{"formula": "tetragonal HfGeSe", "sg": "#129", "xc": "PBEsol", "λ⟨ω²⟩ [meV²]": 58, "Allen–Dynes logarithmic average frequency [meV]": 17.9}
{"formula": "Ac2AgGa7", "sg": "P-4m2", "xc": "PBEsol", "λ⟨ω²⟩ [meV²]": 52, "Allen–Dynes logarithmic average frequency [meV]": 9.5}
{"formula": "tetragonal RbRh2Sb2", "sg": "#139", "xc": "PBEsol", "λ⟨ω²⟩ [meV²]": 50, "Allen–Dynes logarithmic average frequency [meV]": 10.5}
{"formula": "cubic thorium monoantimonide", "sg": "#225", "xc": "PBEsol", "λ⟨ω²⟩ [meV²]": 39, "Allen–Dynes logarithmic average frequency [meV]": 9.6}
{"formula": "orthorhombic YAlC", "sg": "#63", "xc": "PBEsol", "λ⟨ω²⟩ [meV²]": 341, "Allen–Dynes logarithmic average frequency [meV]": 32.6}
{"formula": "rhombohedral Zr3O", "sg": "#167", "xc": "PBEsol", "λ⟨ω²⟩ [meV²]": 121, "Allen–Dynes logarithmic average frequency [meV]": 18.0}
{"formula": "cubic ScPdCu4", "sg": "#216", "xc": "PBEsol", "λ⟨ω²⟩ [meV²]": 141, "Allen–Dynes logarithmic average frequency [meV]": 17.8}
{"formula": "cubic Li2RhGa", "sg": "#216", "xc": "PBEsol", "λ⟨ω²⟩ [meV²]": 182, "Allen–Dynes logarithmic average frequency [meV]": 16.8, "Bc(0 K) [mT]": 0}